Si on a Ni site at the Σ7 (321)[-111] symmetric tilt grain boundary of CsCl-structured NiAl, replacing the most tightly squeezed nickel atom, one solute atom for every 0.92 nm² | r²SCAN (remark: not checked against measurements; the solute relaxes over 1 Å off that site) | bulk-to-segregation-site energy difference for the solute, substitutional in bulk NiAl as reference (negative = exothermic segregation): -0.56 eV